{"formula": "B2 PtAl", "xc": "PBE", "magnetic moment [Bohr magnetons per atom]": 0.00}
{"formula": "CuBe2GaS4", "sg": "Pmn21", "xc": "PBE", "magnetic moment [Bohr magnetons per atom]": 0.00}
{"formula": "monoclinic Cs2KSi2O3(OH)5", "sg": "Cm", "xc": "r²SCAN", "magnetic moment [Bohr magnetons per atom]": 0.00}
{"formula": "cubic TmPd6CuSb", "sg": "F-43m", "xc": "r²SCAN", "remark": "4f moments left out", "magnetic moment [Bohr magnetons per atom]": 0.00}
{"formula": "orthorhombic YAcF6", "sg": "Pmn21", "xc": "r2SCAN+rVV10", "magnetic moment [Bohr magnetons per atom]": 0.00}
{"formula": "trigonal MoTe2 (molybdenum ditelluride)", "sg": "P31m", "xc": "r2SCAN+rVV10", "magnetic moment [Bohr magnetons per atom]": 0.00}
{"formula": "tetragonal SrMgPF", "sg": "P4/nmm", "xc": "r2SCAN+rVV10", "magnetic moment [Bohr magnetons per atom]": 0.00}
{"formula": "cubic Fe6CuGa", "sg": "Fm-3m", "xc": "r²SCAN", "magnetic moment [Bohr magnetons per atom]": 1.97}
{"formula": "CaCu5-type SrCu5", "xc": "r²SCAN", "magnetic moment [Bohr magnetons per atom]": 0.00}
{"formula": "monoclinic NiV2Se4", "sg": "C2/m", "xc": "r²SCAN", "magnetic moment [Bohr magnetons per atom]": 0.00}
{"formula": "rhombohedral PbI2 (lead(II) iodide)", "sg": "R-3m", "xc": "PBE", "magnetic moment [Bohr magnetons per atom]": 0.00}
{"formula": "orthorhombic ZrP2 (zirconium diphosphide)", "sg": "Pnma", "xc": "PBE", "magnetic moment [Bohr magnetons per atom]": 0.00}
{"formula": "trigonal K4CrSe2Cl3", "sg": "P3m1", "xc": "r2SCAN+rVV10", "remark": "the magnetic order is undecided", "magnetic moment [Bohr magnetons per atom]": 0.30}
{"formula": "orthorhombic Tl2CdBrCl3", "sg": "Ama2", "xc": "PBE", "magnetic moment [Bohr magnetons per atom]": 0.00}
{"formula": "MnVF4", "sg": "P2", "xc": "r2SCAN+U", "magnetic moment [Bohr magnetons per atom]": 0.00}
{"formula": "Pa6Ni16Si7", "sg": "Fm-3m", "xc": "r²SCAN", "remark": "the magnetic order is undecided", "magnetic moment [Bohr magnetons per atom]": 0.05}